formula  symmetry  system  theory  remark  mean electron mass [electron masses]
BaSrNBr  R3m  +2.4% uniaxial strain along [0001]  PBEsol  -  0.60
magnesium zinc oxide (MgZnO2)  Cm, No. 8  at 12 GPa  PBEsol  -  0.28
cadmium iodide (CdI2)  -  free-standing 2D crystal  PBEsol+D3  -  0.44
strontium tin sulfide (SrSnS3)  Pnma, No. 62  uniaxial ε_[100] = +4.5%, ε_⊥ = 0  PBEsol  -  0.56
magnesium zinc oxide (Mg4Zn3O7)  R-3m, No. 166  uniaxial ε_[1-100] = +3%, ε_⊥ = 0  r2SCAN  -  0.37
ZrTiS4  P4/nbm  -  PBE  doubtful: the gap is so narrow that the bands may be inverted  0.77
bismuth sulfide (Bi2S3)  -  free-standing 2D crystal  LDA  -  0.14
yttrium scandium nitride (YScN2)  P4/mmm, No. 123  -  r2SCAN  doubtful  0.23
PbSnO2  P4mm  +2% uniaxial strain along [001]  PBE+D3(BJ)  -  0.28
Fe2Ga3Al3 intermetallic  P2/m, No. 10  -  PBE  doubtful: the gap is so narrow that the bands may be inverted  1.05
Mo3WS3Te5  Pm, No. 6  -  PBE  doubtful  0.62
Y2GeSiO7  C2/m  -3% uniaxial strain along [100], other dimensions held  PBEsol  -  0.48